Calculated properties

[r²SCAN+rVV10] hexagonal WN(0001) on top of orthorhombic MgB4(100): smallest cross-interface atomic separation = 2.19 Å, interfacial dipole = 1.49 eV
[r²SCAN with hybrid band edges] Ga0.6Dy0.4O1.5/GaN (remark: a learned potential made the glass; 4f levels left out): valence-band offset ΔE_v (hole barrier) = 1.396 eV
[r²SCAN+rVV10] L12 VRh3(100) on top of orthorhombic Cd2GeAs4(001): smallest cross-interface atomic separation = 2.44 Å, interfacial dipole = 0.74 eV
[r²SCAN+rVV10] monoclinic Ta2O5(100) on top of face-centered cubic Pt(111) (remark: this method missed its lab check): bulk static dielectric constant of the film material along the film normal = 28.0, ion-clamped dielectric constant of the film's bulk crystal perpendicular to the film plane = 5.12